Calculated properties

thermal ALD of CoSi2 on Co/Si-terminated CoSi2(110) from Co(CO)3(NO), then SiH2Cl2, doses: 10 Pa for 2 s then 100 Pa for 10 s, with 5 s purges
functional: a mean-field microkinetic model on optB88-vdW//rev-vdW-DF2 (worse than guessing on published processes)
remark: this model missed its lab check; the model has no sink for the precursor's carbon, so any that stays limits growth; some by-products' volatility is assumed; saturation is unsure, as dense layers rebuild the surface; no growth of CoSi2, with solid Si3N4 favoured; that may be false, as this functional puts deposition too far uphill
net Co growth per cycle (100 °C): 0.00 atoms/nm²
net Si growth per cycle (100 °C): 0.00 atoms/nm²
net Co growth per cycle (200 °C): 0.00 atoms/nm²
net Si growth per cycle (200 °C): 0.00 atoms/nm²
net Co growth per cycle (300 °C): 0.00 atoms/nm²
net Si growth per cycle (300 °C): 0.00 atoms/nm²

Co deposition on the (0001) face of Co via thermal ALD half-cycles of Co(acac)2 and NH3, doses: 10 Pa for 2 s then 100 Pa for 10 s, with 5 s purges, acac: acetylacetonate
functional: a mean-field microkinetic model on rev-vdW-DF2 (worse than guessing on published processes)
remark: this model missed its lab check; may miss an oxide, with no Hubbard U; the model has no sink for the precursor's carbon, so any that stays limits growth; saturation is unsure, as dense layers rebuild the surface; self-limited growth, with solid C favoured
net Co growth per cycle (300 °C): 0.23 atoms/nm²
net Co growth per cycle (400 °C): 2.4 atoms/nm²